DFT results

| Compound | System | Theory | Remark | BE(Rh 3d5/2) relative to the Fermi edge with single-line experimental calibration [eV] | ΔBE(Rh 3d5/2) vs. the substrate peak [eV] |
|---|---|---|---|---|---|
| adsorbate-free Rh (111) facet | surface Rh atom (bonded to 9 Rh, and to Cl of the adsorbate; level with the adsorbate-free surface's top heavy atom; one of 4 alike) beside the adsorbed product of the step WCl5 → WCl4* + Cl*, surface coverage 1.01 nm⁻² | RPBE ΔSCF on r2SCAN+rVV10 geometries | its lab check passed, but had no case like this; the product may have lower forms | 306.89 | -0.33 |